Computed values

monoclinic RbK2AcCl6 (space group #14) by r2SCAN+rVV10 => ⟨q_Bader⟩(Rb) 0.86 e, ⟨q_Bader⟩(K) 0.87 e, ⟨q_Bader⟩(Ac) 2.25 e, ⟨q_Bader⟩(Cl) -0.81 e
orthorhombic Pb2OClF (space group #67) by r2SCAN => valence-band separation Ev1 − Ev2 0.00 eV
trigonal CsBaB3O6 (space group #150) by r2SCAN => ratio of bulk modulus to shear modulus 2.54, longitudinal sound velocity vL 3.96 km s⁻¹, speed of sound (transverse waves) 2.01 km s⁻¹, average speed of sound 2.26 km s⁻¹, θ_Debye 269 K, minimum lattice thermal conductivity 0.72 W m-1 K-1
Na3PaNp3S8 (space group R-3m) by r2SCAN => energy above hull (E_hull) 22 meV per atom, cohesive energy Ec 5.01 eV per atom, crystallographic density Dx 5.45 g cm⁻³, E_form (SOC) -1.857 eV per atom
Ni2PtCu (space group Cmmm) by r2SCAN => intensity reflection coefficient at 450 nm 61 %, intensity reflection coefficient at 550 nm 65 %, intensity reflection coefficient at 633 nm 68 %, intensity reflection coefficient at 650 nm 69 %
rhombohedral Ba2CuO2F (space group #166) by r2SCAN + spin-orbit coupling => VB spin splitting 0.00 meV, valence-band spin-splitting constant 0.00 eV Å, spin splitting of the conduction band 0.00 meV, conduction band spin splitting parameter αc 0.00 eV Å
orthorhombic LaNi2Si (space group #63) by r2SCAN => ρλ along the worst axis 20.2 ×10⁻¹⁶ Ω m²
orthorhombic YBiSiO5 (space group #61) by r2SCAN => ratio of bulk modulus to shear modulus 1.90, longitudinal sound velocity vL 5.66 km s⁻¹, speed of sound (transverse waves) 3.15 km s⁻¹, average speed of sound 3.51 km s⁻¹, θ_Debye 440 K, minimum lattice thermal conductivity 1.2 W m-1 K-1